Computed values

According to PBE0, the complex formed by W substituting for Hf and Y substituting for Hf in ordered Hf₀.₅Zr₀.₅O₂ [Pc, No. 7] (ordered alloy) (remark: some electrons of W_Hf–Y_Hf(-5) may be the host's own; W_Hf–Y_Hf(-5) may not be converged; some electrons of W_Hf(-4) may be the host's own) has a pairing energy (W_Hf⁴⁻ + Y_Hf¹⁻ -> (W_Hf-Y_Hf)⁵⁻, energy released on pairing) of -0.30 eV.
At the r2SCAN+rVV10 with HSE06 band edges level, interstitial C in Sc2CF2 [P-3m1] shows a (1+/0) CTL above the VBM of 0.98 eV, a (1+/0) CTL below the CBM of 0.87 eV, a (0/1-) CTL above the VBM of 1.30 eV, a (0/1-) CTL below the CBM of 0.55 eV, a (1-/2-) CTL above the VBM of 1.47 eV and a (1-/2-) CTL below the CBM of 0.38 eV.
At the r2SCAN+rVV10 with HSE06 band edges level, a Se vacancy in Cd1 Mg1 Se4 Zn2 [I4̄2m, No. 121] (in the growth environment that most promotes this defect) shows a ΔEf(q = +2) with the Fermi energy at the VBM of -0.33 eV, a ΔEf(q = +1) with the Fermi energy at the VBM of 1.03 eV, a ΔEf(q = 0) with the Fermi energy at the VBM of 1.97 eV, a ΔEf(q = -1) with the Fermi energy at the VBM of 4.67 eV and a ΔEf(q = -2) with the Fermi energy at the VBM of 7.16 eV.
According to r2SCAN with HSE06 band edges, Pr on Sc's site in thortveitite (Sc2Si2O7) [C2/m] (remark: 4f levels left out) has a (1+/0) CTL above the VBM of 1.07 eV and a (1+/0) CTL below the CBM of 5.32 eV.
At the r²SCAN level, a (010)-oriented surface of B4 Mo1 Th1 [Cmmm, No. 65] (Th termination above 2 B) shows an outward shift δz of outer Th atoms with respect to mid-slab of 0.01 Å.
According to r2SCAN with HSE06 band edges, an O vacancy in K1 O5 P1 Sn1 [Pna2₁, No. 33] (site at 0.24 0.54 0.68, multiplicity 4, Wyckoff letter a) has a 300 K emission peak width (FWHM) for capture of a CBM electron by the +2 charge state of 0.76 eV.
At the r²SCAN level, the (011) surface of Pt3Si [Pnma] (ending in Pt over PtSi) shows a surface energy of 1.56 J/m^2.
At the HSE06 level, a (001)-oriented surface of Cu4 K2 Se9 Y4 [C2/m, No. 12] (Se termination above KCu, from the bulk band edges) shows an electron affinity (EA) of 3.16 eV.